{"compound": "Co2LiP3O10", "space_group": "#11", "method": "r2SCAN+U shifted to the HSE06 gap", "optical absorption edge at 1 μm⁻¹ (direct transitions only) [eV]": 4.98, "calculated E_onset − Eg [eV]": 0.30, "optical absorption edge at 10 μm⁻¹ (direct transitions only) [eV]": 7.16, "α_dir(589 nm) [per μm]": 0.00, "ideal PCE at 0.5 μm absorber thickness (direct transitions only) [%]": 0.0}
{"compound": "NaLiPb2Cl6", "space_group": "R3", "method": "r2SCAN shifted to the HSE06 gap with spin–orbit coupling", "optical absorption edge at 1 μm⁻¹ (direct transitions only) [eV]": 4.18, "calculated E_onset − Eg [eV]": 0.14, "optical absorption edge at 10 μm⁻¹ (direct transitions only) [eV]": 4.27, "α_dir(589 nm) [per μm]": 0.00, "ideal PCE at 0.5 μm absorber thickness (direct transitions only) [%]": 0.0}